Within PBE0-D3(BJ), the gas-phase reaction Ge(OEt)4 + HF → GeF(OEt)3 + EtOH is found to have a magnitude of the transition state's imaginary frequency of 383 cm-1, a F-H distance in the transition state (breaking bond) of 1.256 Å, a Ge-O distance in the transition state (breaking bond) of 1.896 Å, a O-H distance in the transition state (forming bond) of 1.100 Å and a Ge-F distance in the transition state (forming bond) of 2.184 Å. Within PBE0-D3(BJ), the gas-phase reaction SiF4 + H2S → SiF3(SH) + HF is found to have a magnitude of the transition state's imaginary frequency of 848 cm-1, a S-H distance in the transition state (breaking bond) of 1.555 Å, a Si-F distance in the transition state (breaking bond) of 1.855 Å, a F-H distance in the transition state (forming bond) of 1.224 Å and a Si-S distance in the transition state (forming bond) of 2.299 Å. Within PBE0-D3(BJ), the gas-phase reaction SiH3N(C(CH3)(NCH(CH3)2))(CH(CH3)2) → CH3CH(CH3)NC(CH3)NC(CH3)CH3 + SiH4 is found to have a magnitude of the transition state's imaginary frequency of 536 cm-1, a C-H distance in the transition state (breaking bond) of 1.539 Å, a Si-N distance in the transition state (breaking bond) of 3.271 Å and a Si-H distance in the transition state (forming bond) of 1.555 Å. Within PBE0-D3(BJ), the gas-phase reaction SiH3(OiPr) → SiH3(OH) + propene is found to have a magnitude of the transition state's imaginary frequency of 1536 cm-1, a C-H distance in the transition state (breaking bond) of 1.279 Å, a O-C distance in the transition state (breaking bond) of 2.086 Å and a O-H distance in the transition state (forming bond) of 1.384 Å. the gas-phase reaction Sn(iPr)(NMe2)3 + NH3 → Sn(iPr)(NH2)(NMe2)2 + HNMe2 was studied in PBE0-D3(BJ), where its magnitude of the transition state's imaginary frequency equals 1134 cm-1, its N-H distance in the transition state (breaking bond) equals 1.327 Å, its Sn-N distance in the transition state (breaking bond) equals 2.212 Å, its N-H distance in the transition state (forming bond) equals 1.249 Å and its Sn-N distance in the transition state (forming bond) equals 2.326 Å. the gas-phase reaction Pt(MeCp)Me3 + H2O → PtMe3(OH) + MeCpH was studied in PBE0-D3(BJ), where its magnitude of the transition state's imaginary frequency equals 568 cm-1, its O-H distance in the transition state (breaking bond) equals 1.437 Å, its Pt-C distance in the transition state (breaking bond) equals 3.175 Å, its C-H distance in the transition state (forming bond) equals 1.229 Å and its Pt-O distance in the transition state (forming bond) equals 2.092 Å. Within PBE0-D3(BJ), the gas-phase reaction Zn(OEt)2 + H2O → Zn(OH)(OEt) + EtOH is found to have a magnitude of the transition state's imaginary frequency of 899 cm-1, a O-H distance in the transition state (breaking bond) of 1.203 Å, a Zn-O distance in the transition state (breaking bond) of 1.956 Å, a O-H distance in the transition state (forming bond) of 1.223 Å and a Zn-O distance in the transition state (forming bond) of 1.977 Å. the gas-phase reaction VCl4 + HF → VFCl3 + HCl was studied in PBE0-D3(BJ), where its magnitude of the transition state's imaginary frequency equals 489 cm-1, its F-H distance in the transition state (breaking bond) equals 1.162 Å, its V-Cl distance in the transition state (breaking bond) equals 2.493 Å, its Cl-H distance in the transition state (forming bond) equals 1.519 Å and its V-F distance in the transition state (forming bond) equals 1.943 Å.